Task: estimate the r2SCAN+rVV10 result for SiH4 adsorbed on bare MgO(100) (coverage 0.71 per nm², intact).
Answer: closest nonbonded contact between adsorbate H and surface Mg 2.42 angstrom and largest Δd(Si-H) on adsorption 0.006 angstrom